When the reaction NH3* + Cl* → NH2* + HCl* on Rh(211) precovered with 5.6 Cl per nm² (1.07 nm² cell) is calculated with optB88-vdW//rev-vdW-DF2 (remark: the same calculation in rev-vdW-DF2 missed its lab check on clean surfaces' barriers; the layer rearranges into a higher form than its reference, and a lower one may exist; the clean surface's value is doubtful), the ΔETS relative to the clean surface (gas-phase reference for both) is 0.50 eV.
When the reaction Ru(Me-amd)2(CO)2* → Ru(Me-amd)(CO)2* + Me-amd* on Ru(0001) precovered with 1.9 Me-amd per nm² (1.59 nm² cell, Me-amd: N,N'-dimethylacetamidinate) is calculated with RPBE//rev-vdW-DF2 (remark: the clean surface was searched harder than the layer; it binds differently on the clean surface), the ΔETS relative to the clean surface (gas-phase reference for both) is 3.15 eV.
We ran RPBE//rev-vdW-DF2 on the reaction H2O* + Cl* → HCl* + OH* on Mo(110) precovered with 5.3 Cl per nm² (1.12 nm² cell) (remark: the saddle has no imaginary mode on a rigid slab; the layer rearranges into a higher form than its reference, and a lower one may exist; the clean surface's value is doubtful) and found that its ΔETS relative to the clean surface (gas-phase reference for both) is 0.42 eV.